crystal & case & theory & remark & result \\
\hline
a shorted capacitor of tetragonal (P4mm) BaTiO3 (001) between SrO-ended SrRuO3(001) electrodes & 17 cation planes thick, ending in TiO2, at -3% biaxial strain, cubic perovskite SrRuO3 strained to fit the film, abrupt single-domain model, at the interface that the polarization points toward & r2SCAN+rVV10 & not checked against measurements & areal density of contacts from the film's Ti to the electrode's O 6.8 per nm²; shortest length of contacts from the film's Ti to the electrode's O 1.82 Å; mean length of contacts from the film's Ti to the electrode's O 1.82 Å; areal density of contacts from the film's O to the electrode's Sr 27.0 per nm²; shortest length of contacts from the film's O to the electrode's Sr 2.87 Å; mean length of contacts from the film's O to the electrode's Sr 2.87 Å \\
shorted PbTiO3 FeCAP (P4mm phase, (001) orientation) with SrO-terminated SrRuO3(001) on both sides & 13 cation planes thick, ending in TiO2, cubic perovskite SrRuO3 strained to fit the film, abrupt single-domain model, polarity named as it started, at the interface that the polarization points toward & r2SCAN+rVV10 & not checked against measurements; the film lost most of its polarization as it relaxed & areal density of contacts from the film's Ti to the electrode's O 6.6 per nm²; shortest length of contacts from the film's Ti to the electrode's O 1.88 Å; mean length of contacts from the film's Ti to the electrode's O 1.88 Å; areal density of contacts from the film's O to the electrode's Sr 26.6 per nm²; shortest length of contacts from the film's O to the electrode's Sr 2.79 Å; mean length of contacts from the film's O to the electrode's Sr 2.79 Å \\
shorted BaTiO3 FeCAP (P4mm phase, (001) orientation) with LaO-terminated LaNiO3(001) on both sides & 17 cation planes thick, ending in TiO2, cubic perovskite LaNiO3 strained to fit the film, abrupt single-domain model, at the interface that the polarization points toward & r2SCAN+rVV10 & not checked against measurements & areal density of contacts from the film's Ti to the electrode's O 6.4 per nm²; shortest length of contacts from the film's Ti to the electrode's O 1.83 Å; mean length of contacts from the film's Ti to the electrode's O 1.83 Å; areal density of contacts from the film's O to the electrode's La 25.4 per nm²; shortest length of contacts from the film's O to the electrode's La 2.87 Å; mean length of contacts from the film's O to the electrode's La 2.87 Å \\
a shorted capacitor of tetragonal (P4mm) PbTiO3 (001) between SrO-ended SrNbO3(001) electrodes & 17 cation planes thick, ending in TiO2, cubic perovskite SrNbO3 strained to fit the film, abrupt single-domain model, at the interface that the polarization points toward & r2SCAN+rVV10 & not checked against measurements & areal density of contacts from the film's Ti to the electrode's O 6.6 per nm²; shortest length of contacts from the film's Ti to the electrode's O 2.01 Å; mean length of contacts from the film's Ti to the electrode's O 2.01 Å; areal density of contacts from the film's O to the electrode's Sr 26.6 per nm²; shortest length of contacts from the film's O to the electrode's Sr 2.65 Å; mean length of contacts from the film's O to the electrode's Sr 2.65 Å \\